First-principles data

Compound & Space group & Case & Theory & Remark & WF [eV] \\
\hline
TaPd3 & P63/mmc & (10-10) surface, 14.2 Å film & PBEsol & - & 4.9 \\
Ti₂Se (100) & C2/m & 13.7 Å film & mBEEF & - & 4.2 \\
AlB₃As₄ (11-20) & R3m & 5.2 Å film & r2SCAN+SOC & - & 5.5 \\
Co₃In₂O₈ (110) & C2/m & 9.9 Å film & r2SCAN & - & 5.4 \\
NbRh₂Al (110) & P4/mmm & 4.1 Å film & PBEsol & - & 4.5 \\
NbNi3 & Pmmn & (001) surface, 4.5 Å film & HSE06 & - & 4.1 \\
PtSe₂ & - & Ga at the Pt position in a sheet, 1 in 12 & LDA & - & 6.0 \\
TmSb & Fm-3m & (001) surface, 12.2 Å film & PBEsol+U+SOC & doubtful: the run may have ended in a false, metastable or unconverged electronic or spin state & 4.2 \\